First-principles data

aqueous Si-Ge scission with HF as the etching species (Si(GeH3)3-GeH3 cluster for SiGe), with 3 extra explicit water molecules and 1 M etchant, via an associative route by PBE0-D3(BJ)/SMD//B3LYP-D4 (remark: this method missed its lab check; rough, as its top isn't a saddle; ωB97M-V's barriers for Ge and SiGe are far above those from measured etch rates) → largest free energy barrier at 25 °C measured from the reactants or any preceding minimum 131.9 kJ mol⁻¹, log10 of the Eyring rate constant per bond (s⁻¹) at 25 °C and 1 M etchant -10.3
cleavage of the Ge–H bond in the GeH(SiH3)F–H cluster model of SiGe by OH⁻ in aqueous solution, 3 extra explicit H2O, [etchant] = 1 M, associative alternative to the lowest pathway found by PBE0-D3(BJ)/SMD//B3LYP-D4 (remark: this method missed its lab check; rough, as a constrained structure stands in for a saddle; ωB97M-V's barriers for Ge and SiGe are far above those from measured etch rates) → largest free energy barrier at 25 °C measured from the reactants or any preceding minimum 91.5 kJ mol⁻¹
cleavage of the Hf-O bond in HfF3-OSi(OH)3 (a model cluster for Hf silicate) by aqueous HF, plus 3 explicit H2O, etchant conc. 1 M, route beginning with attachment of the incoming group to the metal by ωB97M-V/SMD//B3LYP-D4 (remark: this method missed its lab check; the metal has fewer neighbors than in many solids, so may react far more easily than its film; the metal may hold too few waters; ωB97M-V's barriers on metals are below measured ones; forms with a further bridge, which can be much lower, were left out) → largest free energy barrier at 25 °C measured from the reactants or any preceding minimum 36.3 kJ mol⁻¹, log10 of the Eyring rate constant per bond (s⁻¹) at 25 °C and 1 M etchant 6.4
the aqueous cleavage of the Si-O bond of SiH2(OH)-OSiH3 (a cluster model of hydrogen silsesquioxane) by water, 3 further explicit waters, in pure water, associative path by LC-ωPBE-D3(BJ)/SMD//B3LYP-D4 (remark: this method missed its lab check) → largest free energy barrier at 25 °C measured from the reactants or any preceding minimum 84.9 kJ mol⁻¹, lg(k/s⁻¹) per bond from Eyring theory in pure H2O at 25 °C -2.1
HF2⁻-induced splitting of the Ge–N bond in the oxidized germanium nitride surface model Ge(OH)3-NH2 under aqueous conditions, with 3 extra explicit water molecules and 1 M etchant, via an associative route by ωB97M-V/C-PCM//B3LYP-D4 (remark: this method missed its lab check) → largest free energy barrier at 25 °C measured from the reactants or any preceding minimum 34.9 kJ mol⁻¹, log10 of the Eyring rate constant per bond (s⁻¹) at 25 °C and 1 M etchant 6.7
the aqueous oxidation of the Si-Si bond of SiH(OSiH3)2-SiH3 (a cluster model of silicon's native oxide) by H2O2, 3 further explicit waters, etchant at 1 mol/L, multistep oxidation by PBE0-D3(BJ)/SMD//B3LYP-D4 (remark: this method missed its lab check) → largest free energy barrier at 25 °C measured from the reactants or any preceding minimum 91.8 kJ mol⁻¹, log10 of the Eyring rate constant per bond (s⁻¹) at 25 °C and 1 M etchant -3.3
cleavage of the Si–C bond in Si(CH2SiH3)(OH)2-CH2SiH3 (model cluster for SiC or SiCO) by aqueous HF2⁻, 3 further explicit waters, etchant at 1 mol/L, an alternative to the lowest path found, dissociative path by PBE0-D3(BJ)/SMD//B3LYP-D4 (remark: this method missed its lab check; rough, as a constrained structure stands in for a saddle) → largest free energy barrier at 25 °C measured from the reactants or any preceding minimum 155.9 kJ mol⁻¹
aq. Cl2 oxidation of In(OH)2(H2O)-PH2 (In-P bond, InP cluster model), reactants plus 3 explicit H2O, etchant conc. 1 M, multistep oxidative route by ωB97M-V/SMD//B3LYP-D4 (remark: this method missed its lab check; rough, as its top isn't a saddle; the metal has fewer neighbors than in many solids, so may react far more easily than its film; the metal may hold too few waters; ωB97M-V's barriers on metals are below measured ones) → largest free energy barrier at 25 °C measured from the reactants or any preceding minimum 7.8 kJ mol⁻¹, log10 of the Eyring rate constant per bond (s⁻¹) at 25 °C and 1 M etchant 11.4
the aqueous cleavage of the Al-O bond of AlF2(H2O)-OAl(OH)2(H2O) (a cluster model of Al2O3) by HF2⁻, 3 further explicit waters, etchant at 1 mol/L, a path on which the metal first binds the new group by PBE0-D3(BJ)/SMD//B3LYP-D4 (remark: this method missed its lab check; the metal has fewer neighbors than in many solids, so may react far more easily than its film; the metal may hold too few waters; ωB97M-V's barriers on metals are below measured ones; forms with a further bridge, which can be much lower, were left out) → largest free energy barrier at 25 °C measured from the reactants or any preceding minimum 25.0 kJ mol⁻¹, log10 of the Eyring rate constant per bond (s⁻¹) at 25 °C and 1 M etchant 8.4
aqueous cleavage of the Si-O bond of Si(OH)3-OPO(OH)2 (a cluster model of phosphosilicate glass) by water (helped by H3PO4), 3 extra explicit H2O, [etchant] = 1 M, associative alternative to the lowest pathway found by ωB97M-V/SMD//B3LYP-D4 (remark: this method missed its lab check) → largest free energy barrier at 25 °C measured from the reactants or any preceding minimum 61.7 kJ mol⁻¹
the aqueous cleavage of the Si-Si bond of Si(SiH3)(OH)2-SiH3 (a cluster model of silicon) by H2F3⁻, 3 further explicit waters, etchant at 1 mol/L, associative path by r²SCAN-D4/SMD//B3LYP-D4 (remark: this method missed its lab check) → largest free energy barrier at 25 °C measured from the reactants or any preceding minimum 44.5 kJ mol⁻¹, log10 of the Eyring rate constant per bond (s⁻¹) at 25 °C and 1 M etchant 5.0
HF2⁻-induced splitting of Si(OH)F2-OSiH3 (SiO2 model cluster) at its Si–O bond under aqueous conditions, 1 further explicit water, etchant at 1 mol/L, associative path by r²SCAN-D4/SMD//B3LYP-D4 (remark: this method missed its lab check; with so few waters the separated reactants lie too high, so the etchant seems too reactive) → largest free energy barrier at 25 °C measured from the reactants or any preceding minimum 34.8 kJ mol⁻¹, log10 of the Eyring rate constant per bond (s⁻¹) at 25 °C and 1 M etchant 6.7
aqueous cleavage of the Sn-O bond of Sn(CH3)(OH)2-OSn(OH)2CH3 (a cluster model of a tin-oxo resist) by H2PO4⁻, plus 3 explicit H2O, etchant conc. 1 M, route beginning with attachment of the incoming group to the metal by PBE0-D3(BJ)/SMD//B3LYP-D4 (remark: this method missed its lab check; the metal has fewer neighbors than in many solids, so may react far more easily than its film; the metal may hold too few waters; ωB97M-V's barriers on metals are below measured ones; forms with a further bridge, which can be much lower, were left out) → largest free energy barrier at 25 °C measured from the reactants or any preceding minimum 31.9 kJ mol⁻¹, log10 of the Eyring rate constant per bond (s⁻¹) at 25 °C and 1 M etchant 7.2
the aqueous cleavage of the B-O bond of B(OH)2-OPO(OH)2 (a cluster model of borophosphosilicate glass) by HF with H3O⁺, 3 further explicit waters, etchant at 1 mol/L, its parts already together, associative path by PBE0-D3(BJ)/SMD//B3LYP-D4 (remark: this method missed its lab check) → largest free energy barrier at 25 °C measured from the reactants or any preceding minimum 37.3 kJ mol⁻¹, log10 of the Eyring rate constant per bond (s⁻¹) at 25 °C and 1 M preassociated etchant 6.3
Ge–Si hydrolysis (cluster: GeH(SiH3)F-SiH3, model for: SiGe, reagent and solvent: water), pure water, 3 explicit water molecules added, via the associative pathway by ωB97M-V/SMD//B3LYP-D4 (remark: this method missed its lab check; ωB97M-V's barriers for Ge and SiGe are far above those from measured etch rates) → largest free energy barrier at 25 °C measured from the reactants or any preceding minimum 163.7 kJ mol⁻¹, lg(k/s⁻¹) per bond from Eyring theory in pure H2O at 25 °C -15.9
cleavage of the Si–H bond in the Si(GeH3)2(OH)–H cluster model of SiGe by HF2⁻ in aqueous solution, with 3 extra explicit water molecules and 1 M etchant, via an associative route by LC-ωPBE-D3(BJ)/SMD//B3LYP-D4 (remark: this method missed its lab check) → largest free energy barrier at 25 °C measured from the reactants or any preceding minimum 78.8 kJ mol⁻¹, log10 of the Eyring rate constant per bond (s⁻¹) at 25 °C and 1 M etchant -1.0
aqueous-phase acidic hydrolysis of the silicon–nitrogen bond by H3O⁺ in silicon nitride modeled as the Si(OH)3-NH2 cluster, with 3 extra explicit water molecules and 1 M etchant, via an associative route by PBE0-D3(BJ)/SMD//B3LYP-D4 (remark: this method missed its lab check; ωB97M-V's Si-N barriers are far below those from measured etch rates) → largest free energy barrier at 25 °C measured from the reactants or any preceding minimum 29.0 kJ mol⁻¹, log10 of the Eyring rate constant per bond (s⁻¹) at 25 °C and 1 M etchant 7.7
OH⁻-induced splitting of SiH(OH)2-GeH3 (SiGe model cluster) at its Si–Ge bond under aqueous conditions, with 3 extra explicit water molecules and 1 M etchant, via an associative route by r²SCAN-D4/SMD//B3LYP-D4 (remark: this method missed its lab check; ωB97M-V's barriers for Ge and SiGe are far above those from measured etch rates) → largest free energy barrier at 25 °C measured from the reactants or any preceding minimum 48.4 kJ mol⁻¹, log10 of the Eyring rate constant per bond (s⁻¹) at 25 °C and 1 M etchant 4.3
aqueous-phase reaction of H2O with Si(OH)F2-SiH3 (Si cluster model) that breaks the Si-Si bond, associative reaction in pure water with 3 more waters included explicitly, alternative to the lowest route found by r²SCAN-D4/SMD//B3LYP-D4 (remark: this method missed its lab check) → largest free energy barrier at 25 °C measured from the reactants or any preceding minimum 84.4 kJ mol⁻¹
the aqueous cleavage of the Si-O bond of Si(OSiH3)2(OH)-OSiH3 (a cluster model of SiO2) by H3PO4, 3 further explicit waters, etchant at 1 mol/L, an alternative to the lowest path found, associative path by PBE0-D3(BJ)/SMD//B3LYP-D4 (remark: this method missed its lab check) → largest free energy barrier at 25 °C measured from the reactants or any preceding minimum 78.7 kJ mol⁻¹
aqueous cleavage of the Si-C bond of Si(OH)3-C≡CH (a cluster model of a low-k film, as made or after a plasma) by water, pure water, 3 explicit water molecules added, via the associative pathway by DLPNO-CCSD(T)/CBS//B3LYP-D4 plus ωB97M-V/SMD solvation (remark: this method missed its lab check) → largest free energy barrier at 25 °C measured from the reactants or any preceding minimum 117.9 kJ mol⁻¹, lg(k/s⁻¹) per bond from Eyring theory in pure H2O at 25 °C -7.9
the aqueous oxidation of the Si-Sn bond of SiF3-SnH3 (a cluster model of SiGeSn) by peracetic acid, 3 further explicit waters, etchant at 1 mol/L, multistep oxidation by PBE0-D3(BJ)/SMD//B3LYP-D4 (remark: this method missed its lab check) → largest free energy barrier at 25 °C measured from the reactants or any preceding minimum 34.3 kJ mol⁻¹, log10 of the Eyring rate constant per bond (s⁻¹) at 25 °C and 1 M etchant 6.8
the aqueous cleavage of the Si-H bond of Si(GeH3)(SiH3)2-H (a cluster model of SiGe) by HF2⁻, 3 further explicit waters, etchant at 1 mol/L, direct path with no adduct by ωB97M-V/SMD//B3LYP-D4 (remark: this method missed its lab check) → largest free energy barrier at 25 °C measured from the reactants or any preceding minimum 77.0 kJ mol⁻¹, log10 of the Eyring rate constant per bond (s⁻¹) at 25 °C and 1 M etchant -0.7, log_10 of the per-bond second-order Eyring rate constant (M⁻¹ s⁻¹) at 25 °C in the dilute limit -0.7
oxidation of the silicon model compound Si(SiH3)3–H at the Si–H bond with ClO⁻ in water, reactants plus 3 explicit H2O, etchant conc. 1 M, multistep oxidative route by ωB97M-V/C-PCM//B3LYP-D4 (remark: this method missed its lab check) → largest free energy barrier at 25 °C measured from the reactants or any preceding minimum 96.7 kJ mol⁻¹, log10 of the Eyring rate constant per bond (s⁻¹) at 25 °C and 1 M etchant -4.1
the aqueous oxidation of the Ge-Si bond of Ge(OH)3-SiH3 (a cluster model of SiGe) by HO2⁻, 3 further explicit waters, etchant at 1 mol/L, multistep oxidation by PBE0-D3(BJ)/SMD//B3LYP-D4 (remark: this method missed its lab check; ωB97M-V's barriers for Ge and SiGe are far above those from measured etch rates) → largest free energy barrier at 25 °C measured from the reactants or any preceding minimum 68.7 kJ mol⁻¹, log10 of the Eyring rate constant per bond (s⁻¹) at 25 °C and 1 M etchant 0.8
H2SO4-assisted Si(NH2)3-N(SiH3)2 + H2O reaction (aqueous Si–N cleavage, silicon nitride cluster model), 1 M pre-complexed etchant, +3 explicit H2O, associative route by r²SCAN-D4/SMD//B3LYP-D4 (remark: this method missed its lab check; probably overstates the barrier, as another protonated group would leave first; ωB97M-V's Si-N barriers are far below those from measured etch rates) → Δ‡G at 25 °C (greatest increase from the reactants or any preceding local minimum, counting those off the path) 80.9 kJ mol⁻¹, log10 of the Eyring rate constant per bond (s⁻¹) at 25 °C and 1 M preassociated etchant -1.4
aq. H2O2 oxidation of Si(GeH3)2(OH)-GeH3 (Si-Ge bond, SiGe cluster model), 1 M etchant, 3 extra explicit solvent waters, competing path to the lowest found, oxidation in multiple steps by LC-ωPBE-D3(BJ)/SMD//B3LYP-D4 (remark: this method missed its lab check; ωB97M-V's barriers for Ge and SiGe are far above those from measured etch rates) → largest free energy barrier at 25 °C measured from the reactants or any preceding minimum 115.4 kJ mol⁻¹
aqueous Ge-O scission with HCl as the etching species (GeCl2(OH)-OGeH3 cluster for GeO2), 1 M pre-complexed etchant, +3 explicit H2O, associative route by r²SCAN-D4/SMD//B3LYP-D4 (remark: this method missed its lab check) → largest free energy barrier at 25 °C measured from the reactants or any preceding minimum 46.7 kJ mol⁻¹, log10 of the Eyring rate constant per bond (s⁻¹) at 25 °C and 1 M preassociated etchant 4.6
cleavage of the Si–H bond in the Si(GeH3)2F–H cluster model of SiGe by HF2⁻ in aqueous solution, 3 extra explicit H2O, [etchant] = 1 M, associative alternative to the lowest pathway found by LC-ωPBE-D3(BJ)/SMD//B3LYP-D4 (remark: this method missed its lab check; rough, as a constrained structure stands in for a saddle) → largest free energy barrier at 25 °C measured from the reactants or any preceding minimum 68.4 kJ mol⁻¹
aqueous Si-Ge scission with HF as the etching species (SiH(GeH3)F-GeH3 cluster for SiGe), with 3 extra explicit water molecules and 1 M etchant, via an associative route by r²SCAN-D4/SMD//B3LYP-D4 (remark: this method missed its lab check; ωB97M-V's barriers for Ge and SiGe are far above those from measured etch rates) → largest free energy barrier at 25 °C measured from the reactants or any preceding minimum 81.2 kJ mol⁻¹, log10 of the Eyring rate constant per bond (s⁻¹) at 25 °C and 1 M etchant -1.4
the aqueous cleavage of the Si-H bond of SiH(SiH3)2-H (a cluster model of silicon) by H2F3⁻, 3 further explicit waters, etchant at 1 mol/L, associative path by ωB97M-V/C-PCM//B3LYP-D4 (remark: this method missed its lab check) → largest free energy barrier at 25 °C measured from the reactants or any preceding minimum 90.2 kJ mol⁻¹, log10 of the Eyring rate constant per bond (s⁻¹) at 25 °C and 1 M etchant -3.0
scission of the Si-N bond of Si(NH2)2F-NH2 (a Si3N4 model cluster) by OH⁻ in aqueous solution, with 3 extra explicit water molecules and 1 M etchant, via an associative route by ωB97M-V/C-PCM//B3LYP-D4 (remark: this method missed its lab check; ωB97M-V's Si-N barriers are far below those from measured etch rates) → largest free energy barrier at 25 °C measured from the reactants or any preceding minimum 69.7 kJ mol⁻¹, log10 of the Eyring rate constant per bond (s⁻¹) at 25 °C and 1 M etchant 0.6